{"formula": "InGaZnO4 (amorphous)", "case": "H atom (neighbours Ga at 1.68 Å (which has 4 O), In at 2.05 Å (5 O); nearest O at 2.49 and 2.50 Å) at an O vacancy holding two H (charge +1; as two H on metals; the missing O was bonded to 2 In, 1 Ga and 1 Zn; nearest metals Ga at 2.1 Å, In at 2.2 Å, Zn at 2.3 Å, In at 2.5 Å and Zn at 3.2 Å)", "xc": "HSE06 on r2SCAN geometries", "remark": "a learned potential made the glass; the structure isn't a minimum in HSE06; this form is never the stable one in HSE06", "spin-up minus spin-down s-electron count in the atomic PAW sphere [electrons]": 0.001}